DFT results

crystal & case & functional & remark & ⁶⁷Zn quadrupole coupling constant (C_Q) [MHz] \\
\hline
InGaZnO₄ with an amorphous structure & Zn atom (bonded to 4 O at 1.89 to 2.22 Å), defect-free, quenched sample 8 & LAK on r²SCAN geometries & such values missed their lab check; a learned potential made the glass & 38.0 \\